First-principles data

Within r2SCAN meta-GGA, an As DB (AsGaIn back-bonded) near Al₂O₃/In₀.₅Ga₀.₅As(001) with As termination (1.4 Å into the In0.5Ga0.5As from interface 2, the lower As-terminated (001) face of In0.5Ga0.5As against Al2O3, total charge +1, reaction: As-H + H in a bond of the channel → bare As + H2) (remark: one path at one site in one model; the bonds that change differ from those named; the reactants have a lower arrangement; not checked against measurements) is found to have an energy of the initial structure minus the summed energies of a lone neutral dangling bond, a gas-phase H₂ molecule and a hole at the In₀.₅Ga₀.₅As VB maximum of -0.24 eV.